First-principles data

## Ga₂SbSe₄ (I4/m), lattice parameters set to Ga₂SbS₄ values
PBEsol results
remark: without LO-TO splitting
highest zone-center phonon: 289 cm⁻¹

## HfGe (Cmcm)
r2SCAN results
lowest optical phonon at the zone centre (negative if imaginary): 80.07 cm⁻¹

## CoWMo₆ (C2/m)
r²SCAN+rVV10 results
remark: not the ground state
formation energy: 0.09 eV per atom

## B₂PAs (P4̄m2), applied [100]–[001] shear of +3%
HSE06 results
calculated band gap: 1.60 eV

## SrNiRuSiGe (C222₁)
PBEsol results
formation energy: -0.59 eV per atom

## Zn3Cd (R-3m)
PBEsol results
volume: 16.2 Å³ per atom

## W₃MoC₄ (P6̄m2)
PBEsol results
remark: without LO-TO splitting
highest zone-center phonon: 752 cm⁻¹

## HfTi₃O₈ (Pm)
MS0 results
volume: 17.7 Å³ per atom